First-principles data

With rSCAN, we obtain for the W_Mo[0] defect (site 2 of 2) in ordered W0.5Mo0.5S0.25Se1.75 [P3m1] (36-atom host supercell) a calculated widest DOS gap near the Fermi level EF of 0.793 eV and a calculated E_gap (HOMO-LUMO) of 0.793 eV.

With r²SCAN, we obtain for TiGeSi(100) [Fdd2] (t_film = 6.2 Å) a work function of 4.06 eV.

With HSE06, we obtain for an ultrathin sheet of plumbous iodide (PbI2) a calculated bandgap of 3.28 eV.

With RPBE+D3, we obtain for a neutral As vacancy in a sheet of BAs (32-atom cell) an ionization potential of 4.98 eV.